| formula | symmetry | case | theory | result |
|---|---|---|---|---|
| TiCrCl6 | - | sheet | PBEsol+DMFT | largest lasting moment of a d shell in the paramagnet 3.014 μB; largest instantaneous moment of a d shell 3.159 μB |
| Sc3Zr3MnSb2 | P-62m | Re substituting for Mn, 16.7% Re | PBEsol+DMFT | largest lasting moment of a d shell in the paramagnet 1.445 μB; largest instantaneous moment of a d shell 2.459 μB |
| V2Mo2Se7Te | Cm, #8 | Sc-on-vanadium substitution (next to 4 Se and 2 Te), site fraction 1/4 | PBEsol+DMFT | largest lasting moment of a d shell in the paramagnet 0.841 μB; largest instantaneous moment of a d shell 2.006 μB |
| RhMnCaP2 | I-4m2, #119 | - | PBEsol+DMFT | largest lasting moment of a d shell in the paramagnet 0.412 μB; largest instantaneous moment of a d shell 1.971 μB |
| wolframite-type magnesium molybdate | - | Si-on-Mg substitution, with 12.5% silicon | PBEsol+DMFT | largest lasting moment of a d shell in the paramagnet 0.814 μB; largest instantaneous moment of a d shell 1.642 μB |
| nevskite (bismuth monoselenide) | P-3m1, #164 | Nb-on-Bi substitution (site 1 of 3), site fraction 1/18 | PBEsol+DMFT | largest lasting moment of a d shell in the paramagnet 2.382 μB; largest instantaneous moment of a d shell 2.716 μB |
| Al3RuTa2 | P63/mmc, #194 | - | PBEsol+DMFT | largest lasting moment of a d shell in the paramagnet 0.116 μB; largest instantaneous moment of a d shell 1.454 μB; mass enhancement of the quasiparticles 1.055 |
| SnCuPd | P4/nmm, #129 | - | PBEsol+DMFT | largest lasting moment of a d shell in the paramagnet 0.014 μB; largest instantaneous moment of a d shell 0.676 μB; mass enhancement of the quasiparticles 1.008 |
| MnRb2Br4 | I4/mmm, #139 | Cl-on-Br substitution (next to 1 Mn), site fraction 1/16 | PBEsol+DMFT | largest lasting moment of a d shell in the paramagnet 4.853 μB; largest instantaneous moment of a d shell 4.868 μB |
| orthorhombic VCaO3 | Pnma, #62 | - | PBEsol+DMFT | largest lasting moment of a d shell in the paramagnet 0.416 μB; largest instantaneous moment of a d shell 1.573 μB |
| Rh3Cr | Pm-3m, #221 | Pt-on-Rh substitution, with 8.33% platinum | PBEsol+DMFT | largest lasting moment of a d shell in the paramagnet 2.024 μB; largest instantaneous moment of a d shell 2.840 μB |
| PtCoNi6 | P-6m2, #187 | - | PBEsol+DMFT | largest lasting moment of a d shell in the paramagnet 1.552 μB; largest instantaneous moment of a d shell 1.866 μB; mass enhancement of the quasiparticles 2.667 |